DFT results

tetragonal Ba3In2O6(101) slab (space group I4/mmm), 4.1 Å film by GGA-PBE => CBM depth below vacuum 2.81 eV